First-principles data

Within sX-LDA, As1 Ga1 In1 Sb1 (Pmm2, No. 25) is found to have a calculated E_gap of 0.00 eV.

LaFeN2 (P3121) was studied in MACE-MPA-0 (machine-learned potential), where its lowest optical-branch frequency at the BZ center (negative for an imaginary mode) equals 92.58 cm⁻¹.

MgMnRh2 (Fm-3m) (on the lattice of MgTaRh2) was studied in GGA-PBEsol, where its θD from the mean sound velocity equals 341.7 K.

Within r²SCAN, Si1 Ta1 Ti1 (P-62m, No. 189) is found to have a crystallographic density Dx of 9.072 g/cm^3, an average nearest-neighbor distance of 2.570 angstrom, a length of lattice vector a of 6.773 angstrom, a c lattice constant of 3.551 angstrom and a ⟨dNN⟩ (Ti site, 4-fold coordination) of 2.520 angstrom.

As6 Ga4 In3 Sb1 (Cm, No. 8) (ε_biax = +1% in the (001) plane) was studied in GGA-PBEsol, where its volume per atom equals 26.2 A^3/atom.

H7 Na3 Si1 (P4/mbm, No. 127) was studied in GGA-PBEsol, where its heat of formation equals -0.13 eV per atom.

RhCo6 (C2/m) (+1.5% biaxial strain in the (001) plane) was studied in TM, where its electronic density of states near the Fermi level (within about 0.2 eV) equals 1.049 states/eV per atom, its spin polarisation of the electronic states near the Fermi level equals -67.84 % and its maximum local spin moment equals 1.825 Bohr magnetons.

Within PET-OMat-S (machine-learned potential), C2 Ge1 Si7 (Cm, No. 8) is found to have a volume per atom of 16.3 A^3/atom.